We ran HSE06 on orthorhombic UON (Pnma) and found that its computed Eg (direct) is 2.20 eV.